First-principles data

UVN₂ (space group Pnma) was studied in r2SCAN, where its states at the Fermi level per eV per atom of its element (U 6d) equals 0.099, its states at the Fermi level per eV per atom of its element (U 5f) equals 0.88, its states at the Fermi level per eV per atom of its element (V 3d) equals 0.38 and its states at the Fermi level per eV per atom of its element (N 2p) equals 0.029.
Nb6Rh5Ir (space group Immm) was studied in r2SCAN, where its states at the Fermi level per eV per atom of its element (Nb 4d) equals 0.96, its states at the Fermi level per eV per atom of its element (Rh 4d) equals 0.42 and its states at the Fermi level per eV per atom of its element (Ir 5d) equals 0.38.
La₄RhPS₂ (space group P2/m) was studied in r²SCAN+rVV10, where its states at the Fermi level per eV per atom of its element (La 5d) equals 1.13, its states at the Fermi level per eV per atom of its element (La 4f) equals 0.10, its states at the Fermi level per eV per atom of its element (Rh 4d) equals 0.43, its states at the Fermi level per eV per atom of its element (P 3p) equals 0.10 and its states at the Fermi level per eV per atom of its element (S 3p) equals 0.046.
Ba2In2Bi2P (space group C2/m) was studied in r²SCAN+rVV10, where its states at the Fermi level per eV per atom of its element (Ba 5d) equals 0.13, its states at the Fermi level per eV per atom of its element (In 5s) equals 0.071, its states at the Fermi level per eV per atom of its element (In 5p) equals 0.22, its states at the Fermi level per eV per atom of its element (Bi 6s) equals 0.035, its states at the Fermi level per eV per atom of its element (Bi 6p) equals 0.38 and its states at the Fermi level per eV per atom of its element (P 3p) equals 0.099.
Within r2SCAN, Sc5PTe4 (space group R-3m) is found to have a states at the Fermi level per eV per atom of its element (Sc 3d) of 1.08, a states at the Fermi level per eV per atom of its element (P 3p) of 0.047, a states at the Fermi level per eV per atom of its element (Te 5s) of 0.006 and a states at the Fermi level per eV per atom of its element (Te 5p) of 0.072.
Within r2SCAN, Pd₂Au₃Sn₂ (space group C2/m) is found to have a states at the Fermi level per eV per atom of its element (Pd 4d) of 0.16, a states at the Fermi level per eV per atom of its element (Au 5d) of 0.065, a states at the Fermi level per eV per atom of its element (Sn 5s) of 0.11 and a states at the Fermi level per eV per atom of its element (Sn 5p) of 0.29.
Hf₅Ru₄Cu (space group P4/mmm) was studied in r2SCAN, where its states at the Fermi level per eV per atom of its element (Hf 5d) equals 0.39, its states at the Fermi level per eV per atom of its element (Ru 4d) equals 0.13 and its states at the Fermi level per eV per atom of its element (Cu 3d) equals 0.16.
FePd₇Cu₄ (space group P3̄m1) was studied in r2SCAN, where its states at the Fermi level per eV per atom of its element (Fe 3d) equals 0.89, its states at the Fermi level per eV per atom of its element (Pd 4d) equals 0.37 and its states at the Fermi level per eV per atom of its element (Cu 3d) equals 0.14.
Within r2SCAN, V₁₂WAl₃ (space group Pmmm) is found to have a states at the Fermi level per eV per atom of its element (V 3d) of 1.37, a states at the Fermi level per eV per atom of its element (W 5d) of 0.29 and a states at the Fermi level per eV per atom of its element (Al 3p) of 0.22.
Within r2SCAN, Y₂Fe₃Ge₅ (space group Ibam) is found to have a states at the Fermi level per eV per atom of its element (Y 4d) of 0.34, a states at the Fermi level per eV per atom of its element (Fe 3d) of 0.76, a states at the Fermi level per eV per atom of its element (Ge 4s) of 0.024 and a states at the Fermi level per eV per atom of its element (Ge 4p) of 0.14.
Within r2SCAN, CoNi₄Ir₂ (space group C2/m) is found to have a states at the Fermi level per eV per atom of its element (Co 3d) of 0.68, a states at the Fermi level per eV per atom of its element (Ni 3d) of 0.86 and a states at the Fermi level per eV per atom of its element (Ir 5d) of 0.78.
Nb3W2Mo2 (space group R-3m) was studied in r2SCAN, where its states at the Fermi level per eV per atom of its element (Nb 4d) equals 0.41, its states at the Fermi level per eV per atom of its element (W 5d) equals 0.35 and its states at the Fermi level per eV per atom of its element (Mo 4d) equals 0.33.
ZrTi₃Bi₂ (space group C2/m) was studied in r2SCAN, where its states at the Fermi level per eV per atom of its element (Zr 4d) equals 0.67, its states at the Fermi level per eV per atom of its element (Ti 3d) equals 0.64, its states at the Fermi level per eV per atom of its element (Bi 6s) equals 0.009 and its states at the Fermi level per eV per atom of its element (Bi 6p) equals 0.12.
Within r2SCAN, Hf₅VSb₂ (space group I4/mcm) is found to have a states at the Fermi level per eV per atom of its element (Hf 5d) of 0.88, a states at the Fermi level per eV per atom of its element (V 3d) of 0.89, a states at the Fermi level per eV per atom of its element (Sb 5s) of 0.016 and a states at the Fermi level per eV per atom of its element (Sb 5p) of 0.12.
Within r²SCAN+U, Ca₂CoFeO₆ (space group P1̄) is found to have a states at the Fermi level per eV per atom of its element (Ca 3d) of 0.001, a states at the Fermi level per eV per atom of its element (Co 3d) of 0.042, a states at the Fermi level per eV per atom of its element (Fe 3d) of 0.040 and a states at the Fermi level per eV per atom of its element (O 2p) of 0.047.
Within r2SCAN, Hf2ZrAu6 (space group C2/m) is found to have a states at the Fermi level per eV per atom of its element (Hf 5d) of 0.81, a states at the Fermi level per eV per atom of its element (Zr 4d) of 1.36 and a states at the Fermi level per eV per atom of its element (Au 5d) of 0.091.
Within r2SCAN, LaNb₂N₃ (space group Immm) is found to have a states at the Fermi level per eV per atom of its element (La 5d) of 0.23, a states at the Fermi level per eV per atom of its element (La 4f) of 0.12, a states at the Fermi level per eV per atom of its element (Nb 4d) of 0.69 and a states at the Fermi level per eV per atom of its element (N 2p) of 0.16.
Within r2SCAN, Zr₅Mn₄In (space group P4/mmm) is found to have a states at the Fermi level per eV per atom of its element (Zr 4d) of 0.78, a states at the Fermi level per eV per atom of its element (Mn 3d) of 0.40, a states at the Fermi level per eV per atom of its element (In 5s) of 0.033 and a states at the Fermi level per eV per atom of its element (In 5p) of 0.33.
CoTi6N4 (space group Cmcm) was studied in r2SCAN, where its states at the Fermi level per eV per atom of its element (Co 3d) equals 0.68, its states at the Fermi level per eV per atom of its element (Ti 3d) equals 0.65 and its states at the Fermi level per eV per atom of its element (N 2p) equals 0.082.
Within r2SCAN, L21 Co₂ZnGe is found to have a states at the Fermi level per eV per atom of its element (Co 3d) of 0.50, a states at the Fermi level per eV per atom of its element (Zn 3d) of 0.016, a states at the Fermi level per eV per atom of its element (Ge 4s) of 0.018 and a states at the Fermi level per eV per atom of its element (Ge 4p) of 0.17.
Within r2SCAN, Hf₂Pt₃Ag (space group P4mm) is found to have a states at the Fermi level per eV per atom of its element (Hf 5d) of 0.38, a states at the Fermi level per eV per atom of its element (Pt 5d) of 0.11 and a states at the Fermi level per eV per atom of its element (Ag 4d) of 0.014.
MgCo₂Sn₄ (space group R3̄m) was studied in r2SCAN, where its states at the Fermi level per eV per atom of its element (Co 3d) equals 0.86, its states at the Fermi level per eV per atom of its element (Sn 5s) equals 0.034 and its states at the Fermi level per eV per atom of its element (Sn 5p) equals 0.34.
Ni₂PtAl (space group I4̄m2) was studied in r2SCAN, where its states at the Fermi level per eV per atom of its element (Ni 3d) equals 1.80, its states at the Fermi level per eV per atom of its element (Pt 5d) equals 0.56 and its states at the Fermi level per eV per atom of its element (Al 3p) equals 0.22.
Ca3Ag8Au (space group R3m) was studied in r2SCAN, where its states at the Fermi level per eV per atom of its element (Ca 3d) equals 0.44, its states at the Fermi level per eV per atom of its element (Ag 4d) equals 0.048 and its states at the Fermi level per eV per atom of its element (Au 5d) equals 0.032.
Within r²SCAN+rVV10, Ac₄Ir₂S (space group R3̄m) is found to have a states at the Fermi level per eV per atom of its element (Ac 6d) of 0.17, a states at the Fermi level per eV per atom of its element (Ac 5f) of 0.023, a states at the Fermi level per eV per atom of its element (Ir 5d) of 0.020 and a states at the Fermi level per eV per atom of its element (S 3p) of 0.012.
Co₆RhIr (space group P6̄m2) was studied in r2SCAN, where its states at the Fermi level per eV per atom of its element (Co 3d) equals 0.71, its states at the Fermi level per eV per atom of its element (Rh 4d) equals 0.37 and its states at the Fermi level per eV per atom of its element (Ir 5d) equals 0.41.
Within r2SCAN, MgTiRhIr (space group F4̄3m) is found to have a states at the Fermi level per eV per atom of its element (Ti 3d) of 0.066, a states at the Fermi level per eV per atom of its element (Rh 4d) of 0.076 and a states at the Fermi level per eV per atom of its element (Ir 5d) of 0.062.
Within r2SCAN, Ba₂PdCuAl₄ (space group Amm2) is found to have a states at the Fermi level per eV per atom of its element (Ba 5d) of 0.62, a states at the Fermi level per eV per atom of its element (Pd 4d) of 0.18, a states at the Fermi level per eV per atom of its element (Cu 3d) of 0.095 and a states at the Fermi level per eV per atom of its element (Al 3p) of 0.46.
Within r2SCAN, Nb₂Fe₅GeB₂ (space group P4/mbm) is found to have a states at the Fermi level per eV per atom of its element (Nb 4d) of 0.33, a states at the Fermi level per eV per atom of its element (Fe 3d) of 0.60, a states at the Fermi level per eV per atom of its element (Ge 4s) of 0.008, a states at the Fermi level per eV per atom of its element (Ge 4p) of 0.050 and a states at the Fermi level per eV per atom of its element (B 2p) of 0.073.
Within r2SCAN, Bi₆O₈F (space group R3̄) is found to have a states at the Fermi level per eV per atom of its element (Bi 6s) of 0.024, a states at the Fermi level per eV per atom of its element (Bi 6p) of 0.43, a states at the Fermi level per eV per atom of its element (O 2p) of 0.041 and a states at the Fermi level per eV per atom of its element (F 2p) of 0.044.
Within r2SCAN, MgNb₂Ir₂ (space group P4/mbm) is found to have a states at the Fermi level per eV per atom of its element (Nb 4d) of 0.91 and a states at the Fermi level per eV per atom of its element (Ir 5d) of 0.37.
Within r2SCAN, Ba₄SrNb₃O₁₂ (space group Im3̄m) is found to have a states at the Fermi level per eV per atom of its element (Ba 5d) of 0.053, a states at the Fermi level per eV per atom of its element (Sr 4d) of 0.12, a states at the Fermi level per eV per atom of its element (Nb 4d) of 1.30 and a states at the Fermi level per eV per atom of its element (O 2p) of 0.079.